First-principles data

Q: What does r²SCAN-L give for SrMoO4 (space group I41/amd)?
A: The theoretical smallest direct gap is 3.926 eV.